At the r2SCAN+U level, Tl2AgNpBr8 (space group P2/m, No. 10) shows a bare plasma frequency ωpl of 1.18 eV, an rms electron group velocity at EF of 1.94 ×10⁵ m/s, a λ × ρ0 of 76.2 ×10⁻¹⁶ Ω m², a ħω_p,min of 0.88 eV, a maximum plasma frequency of 1.62 eV and a ρ0λ along the best axis of 45.4 ×10⁻¹⁶ Ω m².